DFT results

the gas-phase dissociative ionization e⁻ + GeH2(NMe2) → GeH(NMe2) + H⁺ + 2 e⁻ by r2SCAN-D4//ωB97X-D3(BJ) (remark: not checked against measurements) => thermochemical threshold energy at 0 K 15.42 eV
the gas-phase ion-pair formation e⁻ + POF3 → POF2⁺ + F⁻ + e⁻ by CCSD(T)//ωB97X-D3(BJ) (remark: not checked against measurements) => thermochemical threshold energy at 0 K 12.76 eV
isolated neutral La–Hf diatomic system, lowest electronic state found, classical scattering by the repulsive part of the potential, by centre-of-mass energy by scalar-relativistic ωB97M-V (remark: not checked against measurements) => momentum-transfer cross section (at 100 eV) 5.65 Å², momentum-transfer cross section (at 300 eV) 3.68 Å², momentum-transfer cross section (at 1000 eV) 2.12 Å², momentum-transfer cross section (at 3000 eV) 1.20 Å²
monoclinic HfO2(001) on amorphous SiO2, mean line of the regular O atoms inside the monoclinic HfO2 in a stack by HSE06 ΔSCF (remark: one small model of the interface) => core-level O 1s binding energy (from the valence band maximum of monoclinic HfO2, calibrated to one measured line) 527.41 eV
monoclinic hafnium oxide (P2₁/c, #14), iridium interstitial, net spin 2 μB at charge +5 and 1 μB at charge +4 by HISS (remark: an unsure charge correction; such values missed their lab check) => relaxation energy (charge +5, from the geometry of charge +4) 0.96 eV, Huang Rhys factor (charge +5, from the geometry of charge +4) 24, effective phonon energy (charge +5, along the +5/+4 configuration coordinate) 33 meV, relaxation energy (charge +4, from the geometry of charge +5) 1.02 eV, Huang Rhys factor (charge +4, from the geometry of charge +5) 25, effective phonon energy (charge +4, along the +5/+4 configuration coordinate) 33 meV
4H-silicon carbide (P6₃mc, #186), ruthenium replacing carbon, on the 2a site with 4 Si neighbours at a mean 1.89 Å by DD-RSH-CAM => distance from the Ru atom to its nearest neighbour, Si (charge -1) 2.18 Å, displacement of the Ru atom from the lattice site (charge -1) 0.54 Å, distance from the Ru atom to its nearest neighbour, Si (charge -2) 2.20 Å, displacement of the Ru atom from the lattice site (charge -2) 0.62 Å
the reaction OH* → H* + O* on Ru/Si-terminated CsCl-type RuSi(110) by optB88-vdW//rev-vdW-DF2 (remark: the same calculation in rev-vdW-DF2 missed its lab check) => activation barrier from the adsorbed reactant 1.34 eV
aqueous cleavage of the Si-O bond of Si(OH)2-O in the ring Si(OH)2O(SiH2O) (a cluster model of strained SiO2) by acid hydrolysis with H3O⁺, 3 further explicit waters, etchant at 1 mol/L, associative path by ωB97M-V/C-PCM//B3LYP-D4 (remark: this method missed its lab check; probably too high, as the hydronium must stay beside the bond) => Gibbs energy of the reactant complex relative to the separated reactants (25 °C) 37.3 kJ/mol, Gibbs energy of the first transition state relative to the separated reactants (Si-O forms, 25 °C) 51.6 kJ/mol, Gibbs energy of the first intermediate relative to the separated reactants (adduct, 25 °C) 53.7 kJ/mol, Gibbs energy of the second transition state relative to the separated reactants (H transfer, 25 °C) 47.3 kJ/mol, Gibbs energy of the second intermediate relative to the separated reactants (adduct, 25 °C) 44.2 kJ/mol, Gibbs energy of the third transition state relative to the separated reactants (Si-O breaks and 3 H transfers, 25 °C) 51.5 kJ/mol
the reaction C2H5* → CH3CH* + H* on Mo(321) by rev-vdW-DF2 (remark: this method missed its lab check) => activation barrier from the adsorbed reactant 0.79 eV
β-Si₃N₄(0001) slab with 6.0 NH₂ and 6.0 NH surface sites per nm², reaction N-SiH3* + N → N-SiH2* + NH (hydrogen abstraction by a radical; following N-H* + SiH3(NiPr2) → N-SiH3* + HNiPr2; the grafted Si is bonded to one NH of the surface), 1.50 nm² cell by HSE06-D3(BJ)//r2SCAN+rVV10 (remark: not checked against measurements) => reaction energy (from the separated reactants to the separated products) 0.19 eV, reaction energy (from the separated reactants to the adsorbed products, before desorption) -0.01 eV, desorption energy of the gaseous product 0.21 eV
Al5W (P6322), r2SCAN structure by LAK + Boltzmann transport with a constant mean free path (remark: the same calculation in r2SCAN missed its lab check) => ordinary weak-field Hall coefficient at 295 K (negative if electron-like) (field along a) -5.65 ×10⁻¹⁰ m³/C, ordinary weak-field Hall coefficient at 295 K (negative if electron-like) (field along c) -0.200 ×10⁻¹⁰ m³/C, ordinary weak-field Hall coefficient at 295 K (negative if electron-like) (averaged over directions) -3.84 ×10⁻¹⁰ m³/C
surface-hydroxylated (0001) α-Al₂O₃ (areal density of bridging OH = 15.3 nm⁻²), Cl atom (in Cl4Mo; bonded to Mo; one of 4 alike) of the adsorbed product of the step O-H* + MoCl5 → O-MoCl4* + HCl, coverage 0.73 per nm² by r2SCAN ΔSCF on r2SCAN+rVV10 geometries (remark: its lab check passed, but had no case like this; the product may have lower forms) => core-level Cl 2p3/2 binding energy (from the vacuum level of the adsorbate-free surface, calibrated to one measured line) 202.74 eV
non-crystalline In–Ga–Zn oxide with [In]:[Ga]:[Zn] = 10:1:1, In atom (bonded to 5 O; to 6 O without the defect; 1.91 Å from the defect) at an O vacancy holding one H (charge -1; as H on metal; the missing O was bonded to 4 In; nearest metals In at 1.7 Å, In at 1.9 Å, In at 2.2 Å, In at 3.1 Å and In at 3.7 Å) by LAK on r2SCAN geometries (remark: such values missed their lab check, which had only other elements; a learned potential made the glass; it may ionize in a larger cell; metals trap two of the electrons, and in HSE06 such forms are almost never as stable as charge +1) => quadrupole coupling C_Q of ¹¹⁵In -239 MHz
cubic ruthenium aluminide (RuAl) (Pm-3m, #221), cobalt replacing aluminum by PBEsol on r2SCAN geometries (remark: not checked against measurements) => solution energy (against bulk Co and bulk Al) 2.02 eV
Co segregant at the Ti-terminated Ru(0001)/TiN(111) coincidence interface, most stable site, one solute atom per 1.01 nm², matched at 16:13 surface cells, rotated by 13.9°, TiN strained by 0.3% and 0.3% by r2SCAN meta-GGA (remark: an idealized interface, with no sites tried inside the TiN) => shortest Co-Ti distance from the solute 2.40 Å, shortest Co-Ru distance from the solute 2.51 Å, Bader charge of the Co solute -0.10 e, Hirshfeld magnetic moment of the Co solute 1.47 μB, Voronoi volume of the Co solute 13.4 Å³
cleavage of the Mo–O bond by H₂SO₄ in water for the MoO₂(OH)-OMoO₂OH cluster model of MoO₃, 3 further explicit waters, etchant at 1 mol/L, its parts already together, a path on which the metal first binds the new group by PBE0-D3(BJ)/SMD//B3LYP-D4 (remark: this method missed its lab check; includes the metal's uptake of water; the metal may hold too few waters; forms with a further bridge, which can be much lower, were left out) => Gibbs energy of the reactant complex relative to the separated reactants (25 °C) 0.4 kJ/mol, Gibbs energy of the first transition state relative to the separated reactants (Mo-O forms, 25 °C) 28.6 kJ/mol, Gibbs energy of the intermediate relative to the separated reactants (with the bond whole and a new group other than water on the metal, 25 °C) -2.8 kJ/mol, Gibbs energy of the product complex relative to the separated reactants (25 °C) 28.3 kJ/mol
non-crystalline In–Ga–Zn oxide with [In]:[Ga]:[Zn] = 1:1:2, O atom (of a hydroxyl; neighbours Ga at 1.87 Å (which has 4 O), Zn at 1.93 Å (4 O); H at 1.012 Å; 1.01 Å from the defect) at interstitial H (charge +1; as a hydroxyl; nearest metals Zn at 2.3 Å, Ga at 2.4 Å, Ga at 2.7 Å, Zn at 2.9 Å and Zn at 3.1 Å) by r2SCAN ΔSCF (remark: a learned potential made the glass; includes a lasting rearrangement of the glass; without the cell's charged background, about 0.2 eV higher per unit of positive charge) => core-level O 1s binding-energy shift (relative to its element's mean in the defect-free film) 1.46 eV
tetragonal CaRh₂Ge₂ (I4/mmm, #139), (111) top surface, current in that plane and perpendicular to [1-10], single crystal with fully diffuse surfaces by r2SCAN + a Boltzmann size-effect model (remark: not checked against measurements; its bulk resistivity comes from a calculation that missed its lab check) => square-wire resistivity at 295 K (5 nm wide) 34.5 μΩ cm, square-wire resistivity at 295 K (10 nm wide) 21.7 μΩ cm, square-wire resistivity at 295 K (20 nm wide) 15.3 μΩ cm
α-gallium nitride, tin replacing gallium, charge +1 by r2SCAN meta-GGA => displacement of Sn from the lattice site 0.01 Å
the reaction SiH2I* → SiH2* + I* on Si-terminated MnP-type RhSi(011) (axes b < a < c) by harmonic transition-state theory on RPBE//rev-vdW-DF2 => log10 of the forward rate constant in s⁻¹ (200 °C) 11.6, log10 of the forward rate constant in s⁻¹ (300 °C) 11.8, log10 of the forward rate constant in s⁻¹ (400 °C) 11.9, log10 of the backward rate constant in s⁻¹ (300 °C, per site at unit coverages) 12.4
α-cristobalite SiO₂(101) with a single-silanol density of 4.9 nm⁻², band of the O-H stretch of hydrogen-bonded OH bonded to Si (one mode per cell) at the reacting site after the step Hf-O-H* + ZrCl4 → Hf-O-ZrCl3* + HCl (earlier: HfCl4 binds at O-H and loses Cl as HCl, then H2O replaces the grafted group's Cl with OH, releasing HCl (three times)), 1.6 nm² cell by r2SCAN+rVV10 (remark: such values missed their lab check in r2SCAN+rVV10; the product may have lower forms; rough for a hydrogen-bonded group) => anharmonic wavenumber (Morse estimate) 3307 cm-1
bare CoSi₂(111) slab whose topmost trilayer is Si–Co–Si, surface Co atom (bonded to 7 Si, and to Co of the adsorbate; 0.7 Å below the adsorbate-free surface's top heavy atom) beside reacted Co(CO)3(NO) (split into C2CoNO3 (on Co and Si) and CO (on Co)), coverage 0.91 per nm² by PBEsol ΔSCF on r2SCAN+rVV10 geometries (remark: its lab check passed, but had no case like this; other products may be lower) => core-level Co 2p3/2 binding-energy shift (relative to the substrate's own line) -0.22 eV
amorphous In-Zn oxide (In:Zn = 1:5), O atom (bonded to 1 In and 3 Zn; 2.89 Å from the defect) (the lower in coupling of 2 such) at an O vacancy holding one H (charge +1; as H on metal; the missing O was bonded to 1 In and 4 Zn; nearest metals Zn at 1.8 Å, Zn at 2.2 Å, In at 2.2 Å, Zn at 2.6 Å and Zn at 2.7 Å) by LAK on r2SCAN geometries (remark: such values missed their lab check; a learned potential made the glass) => quadrupole coupling C_Q of ¹⁷O -2.45 MHz
TiBr₄ on H-terminated Si₀.₅Ge₀.₅(100)-(2×1), with one H per dimer atom, coverage 0.82 per nm², intact by ωB97M-V//r2SCAN+rVV10 (remark: not checked against measurements; one random arrangement of the alloy) => adsorption energy (negative if bound) -0.53 eV
wurtzite Al0.67Sc0.33N with Zn on 6.25% of the cation sites and compensating vacancies on 2.08% of the N sites, stress-free, one quasi-random Al29Sc16Zn3N47 cell by GGA-PBEsol (remark: the same calculation in HSE06 missed its lab check) => calculated band gap (counting any defect levels) 1.57 eV
substitutional Al on one Si site 0.6 Å below the Si-terminated C54-TiSi₂(111) surface, axes a < b < c by BEEF-vdW on rescaled rev-vdW-DF2 geometries (remark: the same calculation in rev-vdW-DF2 missed its lab check on pure metals; the clean surface is partly reconstructed) => substitution energy (Al taken from solid Al, Si returned to solid Si) 0.40 eV, segregation energy (from the like site 4.4 Å deep, negative if this site is favored) 0.10 eV
low-density non-crystalline InGaZnO₄ (mass density 5.53 g/cm³), O atom (bonded to 2 Ga and 1 Zn; 3.40 Å from the defect) at an O vacancy holding one H (charge +1; as H on metal; the missing O was bonded to 3 In and 1 Zn; nearest metals In at 1.8 Å, In at 2.5 Å, In at 2.8 Å, In at 2.9 Å and Zn at 3.0 Å) by LAK on r2SCAN geometries (remark: such values missed their lab check; a learned potential made the glass) => quadrupole coupling C_Q of ¹⁷O 4.52 MHz
bare (110)-oriented tungsten surface, C atom (bonded to 3 H and O) of intact adsorbed SiMe3(OMe), coverage 0.88 per nm² by PBEsol ΔSCF on r2SCAN+rVV10 geometries (remark: its lab check passed, but had no case like this) => core-level C 1s binding energy (from the Fermi level, calibrated to one measured line) 286.28 eV
initially unpassivated TiN(100) with fluorine adsorbed to an areal density of 11.2 atoms/nm², removal of one surface atom as TiF4(g), 0.71 nm² cell by r2SCAN+rVV10 (remark: not checked against measurements; an upper bound; the slab may be too thin) => removal energy (at the easiest site found, with any ligands taken from the surface) 3.26 eV
F occupying the oxygen site in amorphous 1:3:2 In-Ga-Zn oxide, at an O site originally bonded to Ga at 1.87 Å, In at 2.07 Å, In at 2.07 Å, Fermi level at the conduction band minimum, against ½F2 and ½O2 by HSE06 (relaxed in HSE06) (remark: a learned potential made the glass; not checked against measurements; one site in one model; the ion has left its site, so it's more like an interstitial near a neutral vacancy) => formation energy (charge -1) -0.01 eV
Cu (111), bare, reaction [C2H5O]* + RuCp2 → C5H5* + [C2H5O]Ru(C5H5) (RuCp2 = bis(cyclopentadienyl)ruthenium) at a full inhibitor layer of ethanol (bound by EtOH → C2H5O* + ½ H2; 4.7 per nm²), less one molecule per cell,, 1.48 nm² cell by optB88-vdW//r2SCAN+rVV10 (remark: not checked against measurements) => reaction energy (from the separated reactants to the separated products) 1.94 eV
aqueous [Ni(NH3)(H2O)5]²⁺, octahedral, triplet by B3LYP-D4/C-PCM with no outer waters => O-H bond length of the most positive H 0.971 Å, zero-point energy 424.2 kJ/mol, coordination number of Ni 6